First-principles data

With r2SCAN, we obtain for WTc2Si (Fm-3m) a shear modulus G of 124 GPa and a tensile modulus of 329 GPa.